reaction Rh(CH2CHCHCH2)Cp(g) + 19/2 O2(g) → Rh(s) + 9 CO2(g) + 9/2 H2(g) + H2O(g) | CCSD(T) with measured sublimation enthalpies | enthalpy of reaction at 298 K -41.99 eV
monoclinic hafnium oxide, V$_\text{Hf}$, net spin 0 μB at charge -2 and 1 μB at charge -3, in a metastable form at charge -2 | HISS (remark: one charge is never the lowest (negative U); this method missed its lab check) | transition level ε(2−/3−) measured from the VBM 2.23 eV | transition level ε(2−/3−) measured down from the CBM 4.34 eV